Calculated properties

Calculations on RuO₄ on an initially clean (100) surface of Si₀.₅Ge₀.₅ with tilted (buckled) dimers in a p(2×2) arrangement (associative (non-dissociative) adsorption at 0.82 nm⁻²) with r2SCAN+rVV10 (remark: not fully relaxed; partly dissociated, with a bond stretched by over 18%; the gap nearly closes, so it's sensitive to the cell and method; one random arrangement of the alloy; at best metastable, as a reacted form is lower in r2SCAN+rVV10) yield a shortest adsorbate–surface O–Ge distance of 1.83 angstrom, a shortest adsorbate–surface O–Si distance of 1.63 angstrom and a largest Ru-O bond length change upon adsorption of 0.332 angstrom.